First-principles data

formula	symmetry	case	functional	electron work function [eV]
Zn3RhCa2(10-10)	#194	4.6 Å film	r2SCAN+SOC	2.52
MoTiHf2Si2(100)	#11	13.8 Å film	r²SCAN	3.18